DFT results

- AlLa$_3$Mg in Cmcm, (001) facet, 5.4 Å film: HSE06 DOS within ~0.2 eV of E$_F$ 0.783 states/eV per atom
- MgSnO3 in R3c, (11-20) surface, 5.3 Å film: PBEsol γ$_{surf}$ 1.5 J/m2
- hexagonal tantalum heminitride in P-31m, neutral H at an interstitial site (H$_{i}$), 27-atom cell, N-rich: PBEsol ΔE$_f$ 0.1 eV
- MoWPt4 in Pmmn: PBEsol V/N 15 A^3/atom
- LaBaNO in R3m: PBEsol theoretical band-gap energy 0.9 eV
- B3N2P in C222, O substituting for N (site 3 of 3), 1 in 8: r²SCAN unit-cell edge length a 3.903 Å, lattice constant b 11.71 Å, unit-cell parameter c 4.194 Å, mean dopant-site bond length (CN = 4) 1.900 Å, volume change per atom 3.036 %
- NaLiB12C2 in Pm: GW (G0W0@r2SCAN) theoretical band-gap energy 2.6 eV
- NbSn3S8 in P3m1, I substituting for S (site 3 of 8), 1 in 24: r2SCAN+SOC (remark: doubtful: it includes the strain energy of another functional's geometry) energy of substitution 0.9 eV
- Zn$_3$Hg$_2$CdTe$_6$ in Cm, neutral interstitial Hg (Hg$_{i}$), 36-atom cell: mTASK theoretical largest eigenvalue gap in the neighborhood of the Fermi level 0.966 eV, theoretical HOMO-LUMO gap 0.966 eV
- NiLaCa$_2$ in P4mm, (110) facet, 7.5 Å film: PBEsol electron work function 2.9 eV
- Zn$_3$BaP$_3$ in Pm-3n, Cd substituting for Zn (CdZn), 1 in 12: PBEsol energy of substitution 0.6 eV
- half-Heusler IrTaGe: r2SCAN+D3(BJ) theoretical minimum direct band gap 1.988 eV
- Al$_2$In$_2$PAs$_3$ in Cmm2: HSE06 V/N 25 A^3/atom
- Mn$_2$LaBaS$_5$ in P4/mmm, I substituting for S (IS) (site 2 of 2), 1 in 20: r2SCAN+rVV10 (remark: not the ground state; doubtful: it includes the strain energy of another functional's geometry) energy of substitution 0.8 eV
- UAgLiF$_8$ in I-4m2: PBEsol formation enthalpy -2.7 eV per atom
- LiCu3 in Pm-3m: LDA (VWN) DOS within ~0.4 eV of E$_F$ 0.297 states/eV per atom
- Sn$_3$PbSeS$_3$ in Cm: rev-vdW-DF2 hole effective mass (harmonic mean over directions) 0.173 mₑ, ΔE$_{mix}$ vs. Pm PbSn$_3$S$_4$ and Pm PbSn$_3$Se$_4$ 4.358 meV/atom
- Al$_2$ScY in P4/mmm: HSE06 theoretical band-gap energy 0.0 eV
- GaAg$_2$BO$_4$ in I-4, Ni substituting for Ag (NiAg) (site 2 of 2), 12.5% Ni: r²SCAN net spin magnetization integrated over the cell 1.031 μ_B, largest local magnetic moment (spin contribution) 1.086 μ_B
- Hg$_4$CdSSe$_4$ in Imm2, (010) facet, 8.6 Å film: MS0 E$_{vac}$ − E$_{CBM}$ 4.7 eV
- NaNbO3 in R3c: PBEsol theoretical largest eigenvalue gap in the neighborhood of the Fermi level 2.726 eV, theoretical HOMO-LUMO gap 2.726 eV [expt.: NaNbO3 (orthorhombic perovskite, Pbcm): band gap 3.45 eV]
- Ni$_3$Co$_5$Ir$_2$ in Cm, neutral Ir vacancy defect (VIr) (next to 4 Co, 3 Ir and 5 Ni), 30-atom cell: r²SCAN average outward relaxation of the first-neighbor shell around the defect -0.043 Å, max. displacement of host atoms 0.080 Å
- PdRb$_2$H$_4$ in I4/mmm, (100) facet, 12.0 Å film: PBEsol E$_{vac}$ − E$_{CBM}$ 2.1 eV
- D022 titanium trialuminide, W substituting for Ti (WTi), 1 in 9: r2SCAN+SOC energy of substitution 0.8 eV